DFT results

TiPt₂Cd intermetallic [#139] was studied in r2SCAN, where its energy of formation equals -0.72 eV per atom.
Within r²SCAN+rVV10, GaAlTe₂ (gallium aluminum telluride) [#8] (no spin) is found to have a volume of 31.4 Å³ per atom.